First-principles data

compound; space group; theory; result
monoclinic Ba4MnNbO9; P2; r2SCAN+U; "maximum local moment m_max 2.55 μ_B; volume magnetization μ_0M 0.00 T; magnetic energy difference ΔE = E_other − E_FM (lowest-energy other order) -10 meV per magnetic atom"
monoclinic Fe2F5; C2/c; r2SCAN+U+rVV10; ΔH_f -2.56 eV per atom